3R-MoSe$_{2}$ (space group R3m), isolated sheet, 4 layers
functional: HSE06@PBE
remark: doubtful
IP: 4.9 eV